Simulation summary

With rev-vdW-DF2, we obtain for alpha-germanium monosulfide a formation energy per atom of -0.30 eV/atom. In experiments on GeS (Pnma), the formation enthalpy is -69 kJ/mol (298 K).